First-principles data

A neutral Ga-on-As antisite (site 3 of 3) in Ga2Al2PAs3 [P1] (32-atom cell, from the pure elements) was studied in DFT (PBEsol) (remark: doubtful: it includes the strain energy of another functional's geometry), where its defect formation energy equals 2.88 eV.

A neutral Bi-on-Si antisite in cubic Ca<sub>6</sub>BiSiN<sub>2</sub> [Fm-3m, cubic] (pure-element reservoirs, 40-atom supercell) was studied in DFT (PBEsol), where its defect formation energy equals -2.23 eV.

Within rev-vdW-DF2, a neutral Se-on-Pt antisite (site 2 of 2) in triclinic PtPdSe<sub>2</sub>S<sub>2</sub> [P-1, triclinic] (pure-element reservoirs, 24-atom supercell) is found to have a defect formation energy of 1.54 eV.

Within DFT (PBEsol), a neutral Zn vacancy in wurtzite ZnS (in the zinc-rich limit, using a cell of 36 atoms) is found to have a defect formation energy of 4.09 eV.

Within PW91, a neutral Bi vacancy in InGaAsBi [R3m] (28-atom cell, from the pure elements) (remark: doubtful: it includes the strain energy of another functional's geometry) is found to have a defect formation energy of 1.89 eV.

Within vdW-DF2, a neutral As vacancy (next to 2 Ti and 4 W) in orthorhombic TiWAs<sub>2</sub> [Imm2, orthorhombic] (+1% equibiaxial strain parallel to (010) ({100} of the underlying tetragonal lattice), 36-atom simulation cell, pure elements as reservoirs) (remark: doubtful: it includes the strain energy of another functional's geometry) is found to have a defect formation energy of 2.18 eV.

A neutral S vacancy (site 3 of 7) in trigonal ordered WS<sub>1.75</sub>Te<sub>0.25</sub> [P3m1, trigonal] (pure-element reservoirs, 36-atom supercell) was studied in PET-OMat-S+D3(BJ) (machine-learned potential), where its defect formation energy equals 3.73 eV.

Within AM05, a neutral Ge vacancy (next to 2 Ge, 3 Si and 5 W) in orthorhombic WGeSi [Fmm2, orthorhombic] (pure-element reservoirs, 27-atom supercell) (remark: doubtful: it includes the strain energy of another functional's geometry) is found to have a defect formation energy of 2.31 eV.

Within MACE-MPA-0 (machine-learned potential), a neutral Cd vacancy (site 2 of 3) in monoclinic Cd<sub>3</sub>Al<sub>2</sub>SnO<sub>8</sub> [Cm, monoclinic] (pure-element reservoirs, 28-atom supercell) is found to have a defect formation energy of 4.47 eV.

A neutral Mo-on-Re antisite in orthorhombic MoReS<sub>4</sub> [Pmma, orthorhombic] (pure-element reservoirs, 24-atom supercell) was studied in PET-MAD-S 1.6 (machine-learned potential) (remark: doubtful: it includes the strain energy of another functional's geometry), where its defect formation energy equals -2.01 eV.

A neutral H interstitial in trigonal ordered Ta<sub>0.5</sub>Nb<sub>0.5</sub>C [P3m1, trigonal] (pure-element reservoirs, 36-atom supercell) was studied in DFT (PBE), where its defect formation energy equals 1.06 eV.

A neutral Rb vacancy in tetragonal RbWN<sub>2</sub>F [P4/mmm, tetragonal] (pure-element reservoirs, 30-atom supercell) was studied in DFT (PBEsol) (remark: doubtful: it includes the strain energy of another functional's geometry), where its defect formation energy equals 2.87 eV.

A neutral As-on-Nb antisite (site 2 of 2) in NbMoAs2 [P-3m1] (32-atom cell, from the pure elements) was studied in DFT (PBEsol), where its defect formation energy equals 3.59 eV.

A neutral As interstitial in InGaAl5As7 [P1] (28-atom cell, from the pure elements) was studied in MACE-MPA-0 (machine-learned potential), where its defect formation energy equals 2.75 eV.

Within optB88-vdW, a neutral O interstitial in HfO2 [Pca21] (24-atom cell, Hf-rich) (remark: doubtful: it includes the strain energy of another functional's geometry) is found to have a defect formation energy of 7.52 eV.

Within revPBE+D3(BJ), a neutral Ga-on-In antisite (site 4 of 4) in trigonal In<sub>4</sub>GaAlN<sub>6</sub> [P3m1, trigonal] (pure-element reservoirs, 36-atom supercell) (remark: doubtful: it includes the strain energy of another functional's geometry) is found to have a defect formation energy of -1.67 eV.